First-principles data

According to DFT (PBEsol), randomly placed Re atoms on Ir sites in Ir (Fm-3m) (2.9 per 100 lattice sites) has a root-mean-square displacement of the atoms from their lattice sites of 0.01 Å and a largest principal strain against the perfect crystal at equal volume (in any cell, uncertain by up to 2 points) of 0.1 %.
At the DD-PBE0 on HSE06 geometries level, Al on Si's site next to Al on Si's site in 4H-SiC (P63mc) (4H polytype, charge 0, spin 1, on the quasi-cubic site of Si and the quasi-cubic site of Si, about Cs symmetry) (remark: such values missed their lab check; the ground state is unsure; probably depends on the cell's size; not corrected for spin contamination; values under 150 MHz may be the supercell's) shows a zero-field splitting D (spin-spin part only) of 1330 MHz and a size of the zero-field splitting E (spin-spin part only) of 92 MHz.
According to r2SCAN on HSE06 geometries, C on Si's site next to Ti on Si's site in beta-Si3N4 (P63/m) (charge +1, spin 1/2, about C1 symmetry, nucleus: Ti with 4 N at 1.85 to 1.97 Å, part of the defect, 3.33 Å from the atom with the most spin) (remark: transition-metal guests' couplings missed their lab check; in a test radical the isotropic part was over 25% off the all-electron value) has an isotropic ⁴⁷Ti hyperfine coupling a of 0.76 MHz and an axial ⁴⁷Ti hyperfine coupling b (A∥ = a + 2b) of 0.12 MHz.
According to HISS, O-deficient site (V_O) with added H close to the a-HfO2/a-SiO2 interface (a-SiO2 side of interface 1, d = 1.5 Å) (remark: one site in one model; the passivant doesn't stay bonded at the defect; its depth differs with its charge; not checked against measurements) has a binding energy (positive if bound) relative to a free H atom (Fermi level at the VBM of amorphous HfO2) of 5.19 eV.
According to RPBE, a H_i-Va_Au pair in Au (Fm-3m) (remark: not checked against measurements) has a formation energy relative to that of H's most stable site of 0.10 eV.
According to RPBE on r2SCAN+rVV10 geometries, a shorted capacitor of wurtzite Al0.67Sc0.33N (0001) between Pt(111) electrodes (8 cation planes thick, ordered alloy with zigzag chains of the rarer cation, fcc Pt strained to fit the film, abrupt single-domain model, polarized from bottom to top, with one N vacancy in the layer of cation plane 2 from the bottom, one per 55 Å², neutral cell) (remark: not checked against measurements) has a vacancy formation energy (relative to N2 at 0 K, uncorrected) of 2.60 eV.
At the DFT-LDA level, polar orthorhombic (Pca21) HfO2 with Lu on 6.25% of the cation sites and compensating vacancies on 1.56% of the O sites ((111) film at -2% biaxial strain, one quasi-random Hf30Lu2O63 cell, single domain, axis 1 the long one and 3 along the polarization as counted from fluorite) (remark: not checked against measurements) shows an elastic constant C11 of 448 GPa, an elastic constant C22 of 417 GPa, an elastic constant C33 of 402 GPa, an elastic constant C23 of 150 GPa, an elastic constant C13 of 159 GPa and an elastic constant C12 of 198 GPa.
At the r2SCAN meta-GGA level, extra O atom at an interstitial site near the amorphous HfO2/amorphous InGaZnO4 interface (0.0 Å into the amorphous HfO2 from interface 1, bonded to 2 O at charge +2, bonded to 1 Ga + 1 Hf + 1 Zn at charge -2, Fermi level at the VBM of amorphous InGaZnO4, against O2 molecules) (remark: one site in one model; not checked against measurements) shows a formation energy (charge +1) of 0.07 eV.
According to HISS + transition-state theory with a kT/h prefactor, a Si• dangling bond, back-bonded to C, C and O, near the SiO2/3C-SiC(001) interface (0.8 Å into the 3C-SiC from interface 2, total charge 0, reaction: Si• + H2 → Si-H + H) (remark: one path at one site in one model; the same calculation in HSE06 missed its lab check) has a log10 of the zero-point-corrected forward rate per second (at 125 °C) of -1.6, a log10 of the zero-point-corrected forward rate per second (at 400 °C) of 4.6, a log10 of the zero-point-corrected reverse rate per second (at 125 °C) of 10.9 and a log10 of the zero-point-corrected reverse rate per second (at 400 °C) of 11.9.
At the harmonic transition-state theory on rev-vdW-DF2 level, H2O* → OH* + H* on Ru(0001) already carrying 9.8 × 10¹⁴ CO/cm² (lateral cell area: 1.02 nm²) (remark: this method missed its lab check on clean surfaces' barriers; any barrier to entering the layer is left out) shows a log10 of the reaction probability per collision from the gas (300 °C, if the layer doesn't block it) of -4.5.
At the HSE06 on r2SCAN geometries level, an O atom (bonded to 4 Zn at 2.01 to 2.06 Å) in amorphous ternary oxide containing gallium and zinc in a mole ratio of 1 to 5 (quenched structure 4, no defects) (remark: such values missed their lab check; a learned potential made the glass) shows a quadrupole coupling C_Q of ¹⁷O of -1.96 MHz.
At the HSE06 on r2SCAN geometries level, an O atom (bonded to 2 Ga and 1 Zn; 2.47 Å from the defect) at interstitial H (charge -1; as H on metal; nearest metals Ga at 1.7 Å, Ga at 1.8 Å, Ga at 2.7 Å, Ga at 2.9 Å and Zn at 3.2 Å) in amorphous In-Ga-Zn oxide (In:Ga:Zn = 1:4:1) (remark: such values missed their lab check; a learned potential made the glass; usually not the lowest form at this charge) shows a quadrupole coupling C_Q of ¹⁷O of 5.88 MHz.
At the r2SCAN+rVV10 level, a Si atom (in ClH2Si; bonded to 2 H and Cl, and to O of the surface) of reacted SiH2Cl2 (split into ClH2Si (on O) and Cl (on Al)) on bare a-Al2O3 (adsorbate coverage of 0.90 per nm²) (remark: one small patch, and a learned potential made the glass; other products may be lower) shows a bond length Si-H of 1.47 Å, a bond length Si-Cl of 2.06 Å, a bond length Si-O (to the surface) of 1.66 Å and a height above the adsorbate-free surface's top heavy atom of 1.3 Å.
At the r2SCAN+rVV10 level, the etch step (*Ge)GeI3 + I(g) → *Ge• + GeI4(g) (I• breaking the last Ge-Ge back bond) on Ge(111) covered by 1 ML H (one per top Ge atom) (A = 1.25 nm² per surface cell) (remark: other bonds change too) shows a zero-point correction to the activation barrier (from the adsorbed state) of -0.01 eV.
According to RPBE on rescaled rev-vdW-DF2 geometries, near-surface diffusion of N deeper into Si/Ti-terminated Ti5Si3(0001) (N areal density 2.1 nm⁻², from the energetically preferred site in the top 2.15 Å to that 2.15–4.3 Å below the surface) (remark: not checked against measurements) has an overall barrier (without zero-point energy) of 3.18 eV.
At the B3LYP-D4/C-PCM level, the aqueous cleavage of the Si-O bond of SiF3-OAl(OH)3⁻ (a cluster model of a silicate of Al) by acid hydrolysis with H3O⁺ (associative attack at 1 molar etchant, with 3 more water molecules included explicitly) (remark: this method missed its lab check; the metal has fewer neighbors than in many solids, so may react far more easily than its film; the metal may hold too few waters; forms with a further bridge, which can be much lower, were left out) shows a Gibbs energy rise at 25 °C (between the two points that set ωB97M-V's barrier) of 48.8 kJ/mol.